Computed values

[r²SCAN+rVV10] AgAuSe2 (C2/m): magnetization M = 0.00 Bohr magnetons per atom
[HSE06] PtVO₄ (C2/m, No. 12), temperature: 300: 4ph share of the total scattering rate of heat-carrying phonons at 300 K (HSE06 phonon BTE) = 3.3 %, Λ at κ_cum/κL = 0.5 (HSE06 phonon BTE, 300 K) = 151.6 nm
[strained cells' levels (r²SCAN, without spin-orbit coupling)] NaCu₃O₂ (Ibam, No. 72), temperature: 900, bands: hse06, carriers: electrons, doping: 19: deformation potential constant E1 for electrons = 3.4 eV
[r2SCAN] β-MoB2 (R-3m): width of the photon-energy range with indefinite permittivity = 0.00 eV, metric chroma (C*) = 4, lightness L* = 74, CIELAB a* = 0.00, colour coordinate b* = 4, plasma energy (minimum over polarisation directions) = 5.58 eV
[rev-vdW-DF2] LiPd₂ (R3̄m, No. 166): atomic volume = 14.2 Å^3/atom
[r2SCAN] AuVO3 (Pm-3m): spin polarization of the current (negative for minority spin) = 0.00 %, smallest principal plasma frequency = 1.43 eV, ħω_p (largest principal component) = 1.43 eV, resistivity–mean free path product = 57.3 10⁻¹⁶ Ω m², best-axis ρλ product = 57.3 10⁻¹⁶ Ω m², ρλ figure of merit along the least favorable axis = 57.3 10⁻¹⁶ Ω m²
[r²SCAN's bands fitted to HSE06's (with spin-orbit coupling)] KGaSb4 (Pnma), temperature: 600, bands: hse06, carriers: holes, doping: 19: band gap used in the calculation (HSE06 with spin-orbit coupling) = 0.75 eV
[derived from AMSET without the carriers' screening of phonons (r²SCAN's bands fitted to HSE06's, with spin-orbit coupling), and from the phonons' Boltzmann equation (r²SCAN+rVV10)] InGaTe₅ (I4̄, No. 82), temperature: 300: maximum n-type thermoelectric figure of merit at 600 K (κL scaled from 300 K) = 1.04
[rev-vdW-DF2] BaPbBiAsF4 (P3m1): formation enthalpy = -2.33 eV/atom
[r2SCAN] Mo2AlGe3 (P4mm): atomic volume = 15.0 Å^3/atom
[a fit to the RPA's screening (on r²SCAN's bands)] calcite-type scandium orthoborate: range-separation parameter = 1.48 Å⁻¹
[r²SCAN+rVV10] LiThSb2 (I4/mmm), (001) surface: work function φ = 1.87 eV